Calculated properties

AlTa in P4/mmm, tetragonal; DFT-PBE; volume: 17 Å³/atom